1. CN adsorbed on Mo(321) precovered with 9.0 C per nm², 1.11 nm² cell: rev-vdW-DF2 (remark: the surface itself rearranges; the search may have missed a lower arrangement of the layer; may include a further rebuilding of the surface) work function change on adsorption 0.07 eV
2. Ru(CH2CHCHCH2)(PhEt) adsorbed on Ru(0001) precovered with 1.3 PhEt per nm², 1.59 nm² cell, PhEt: ethylbenzene: rev-vdW-DF2 (remark: an adsorbate's ring lies on the surface, and has nearly left its metal) work function change on adsorption -0.41 eV